| Compound | Space group | Case | Functional | Magnetic moment [Bohr magnetons per atom] |
|---|---|---|---|---|
| Mn5Nb4Zr (101) surface | P4/mmm | film thickness 6.0 Å | HSE06 hybrid DFT | 0.77 |